Simulation summary

Q: What does PBEsol ΔSCF on r2SCAN+rVV10 geometries give for an N atom (bonded to 2 C and Zr; one of 2 alike) of intact adsorbed ZrCp(NMe2)3 on Ru(0001) with a quarter monolayer of atomic oxygen adsorbed at hcp hollows in a (2×2) arrangement (adsorbed at a surface density of 0.99 × 10¹⁴ per cm²) (remark: its lab check passed, but had no case like this; the hole is probably overscreened in this small cell)?
A: The N 1s core-level binding energy (CLBE, Fermi-level reference, aligned to one measured peak) is 397.79 eV.

Task: estimate the r2SCAN result for the bcc Mo(110) / Mo-terminated A15 Mo3Al(001) junction (ordered bottom → top, 14:4 lateral supercell, strained ≤2.3%, close-packed directions in parallel) (remark: this method missed its lab check; an idealized interface; a lower structure may exist).
Answer: adhesion work of Mo3Al atop Mo 4.58 J m-2

Q: What does CCSD(T)//ωB97X-D3(BJ) give for the gas-phase DEA reaction NiI(NH2) + e⁻ → Ni(NH2) + I⁻ (remark: not checked against measurements; spin-contaminated)?
A: The 0 K thermochemical limit for the reaction is 0.00 eV.

Task: estimate the HSE06 ΔSCF on r2SCAN geometries result for a vacancy on the scandium sublattice (V(Sc)) in cubic scandium oxide (charge -3, on the Sc site with 6 O at 2.12 Å, atom: Sc with 6 O at 1.99 to 2.23 Å, 3.2 Å from the defect) (remark: such values missed their lab check, which had only other elements).
Answer: Sc 2p binding energy shift with respect to the corresponding site in the pristine bulk -1.04 eV and ΔE_B(Sc 2p) relative to the perfect-crystal Sc site average -1.07 eV

Task: estimate the optB88-vdW//rev-vdW-DF2 result for the reaction IrH(PF3)4(g) + 10 Al(CH3)2Cl(g) + 13 H2(g) → IrAl(s) + 5 Al(CH3)Cl2(g) + 4 AlF3(g) + 15 CH4(g) + 4 PH3(g) (remark: this method missed its lab check, putting depositions too far uphill).
Answer: reaction energy without zero-point or thermal corrections -18.20 eV, free energy of reaction, ΔG_r, at 200 °C and a partial pressure of 1 bar for each gas -18.97 eV, free energy of reaction, ΔG_r, at 300 °C and a partial pressure of 1 bar for each gas -19.36 eV and free energy of reaction, ΔG_r, at 400 °C and a partial pressure of 1 bar for each gas -19.70 eV

Task: estimate the RPBE//rev-vdW-DF2 result for an adlayer of NH3 on Si-terminated Mo5Si3(110) (1.01 nm² cell) (remark: not checked against measurements; a forced packing, past saturation).
Answer: adsorption energy per adsorbate averaged over the adlayer, 6.0 per square nanometre, negative if bound 0.15 eV

Q: What does transition-state theory on r2SCAN+rVV10 give for the reaction MoOCl4 → MoOCl3* + Cl* at a full inhibitor layer of butylphosphonic acid (bound by BuPO3H2 → PC4H10O3* + ½ H2; 5.9 per nm²), less one molecule per cell, on bare (110) face of molybdenum (1.54 nm² surface unit cell, gas-phase pressure of 10 Pa) (remark: not checked against measurements; a product has no bond to the surface, and might desorb; each molecule is taken to wait as the bound ion; from a constrained structure, not a true saddle; the adsorbed precursor is ionized, so this holds only at about one per cell; the inhibitors move aside, over an unknown barrier; the product can fall back, so it assumes a further step that takes 1 s; the reference layer relaxed to a lower form; the top may be a constrained point on the way into the layer; with estimated vibrations)?
A: The log₁₀ of the net reaction rate per surface site (s⁻¹) at 250 °C, side reactions ignored is -3.9, the log₁₀ of the net reaction rate per surface site (s⁻¹) at 400 °C, side reactions ignored is -2.5 and the log₁₀ of the net reaction rate per surface site (s⁻¹) at 550 °C, side reactions ignored is -2.2.

Q: What does PBEsol (partly with r2SCAN force constants) + T-matrix and Boltzmann transport give for an yttrium-for-aluminum substitution (Y(Al)) in alpha-alumina (R-3c) (neutral defects, 1 × 10²⁰ cm⁻³, directionally averaged) (remark: the same calculation in r2SCAN missed its lab check)?
A: The κ_L at 200 K is 42.0 W/mK, the κ_L at 400 K is 19.7 W/mK and the κ_L at 600 K is 13.5 W/mK.